Task: estimate the CCSD(T)//ωB97X-D3(BJ) result for the gas-phase dissociation Ge(allyl)2 → Ge(allyl) + allyl (remark: not checked against measurements).
Answer: BDE at 0 K 2.11 eV

Q: What does r2SCAN-D4//ωB97X-D3(BJ) give for the gas-phase dissociation CoH(iPr-amd) → Co(iPr-amd) + H (iPr-amd: N,N'-diisopropylacetamidinato) (remark: not checked against measurements)?
A: The BDE at 0 K is 3.03 eV.

Task: estimate the CCSD(T)//ωB97X-D3(BJ) result for the gas-phase dissociation S(OEt)2 → S(OEt) + OEt (remark: not checked against measurements; a structure keeps a stray imaginary mode).
Answer: BDE at 0 K 2.76 eV

Task: estimate the ωB97M-V//ωB97X-D3(BJ) result for the gas-phase dissociation Ti(SiH3)(NMe2)3 → Ti(SiH3)(NMe2)2 + NMe2 (remark: not checked against measurements).
Answer: BDE at 0 K 3.47 eV

Task: estimate the r2SCAN-D4//ωB97X-D3(BJ) result for the gas-phase dissociation Hf(NHMe)(NMe2)3 → Hf(NHMe)(NMe2)2 + NMe2 (remark: not checked against measurements).
Answer: BDE at 0 K 3.80 eV

Task: estimate the CCSD(T)//ωB97X-D3(BJ) result for the gas-phase dissociation PhNMe2 → C8H10N (SMILES [CH2]N(C)c1ccccc1) + H (parent molecule: N,N-dimethylaniline) (remark: not checked against measurements).
Answer: BDE at 0 K 3.83 eV

Task: estimate the B2GP-PLYP-D3(BJ)//ωB97X-D3(BJ) result for the gas-phase dissociation NbF5(NHMe2) → NbF4(NHMe2) + F (remark: not checked against measurements).
Answer: BDE at 0 K 5.46 eV

Task: estimate the CCSD(T)//ωB97X-D3(BJ) result for the gas-phase dissociation CuCl(PMe3) → Cu(PMe3) + Cl (remark: not checked against measurements).
Answer: BDE at 0 K 5.25 eV